DFT results

* Pd5Ru (space group P-62m), +3% uniaxial strain along [11-20]: r2SCAN meta-GGA cell volume per atom 15 A^3/atom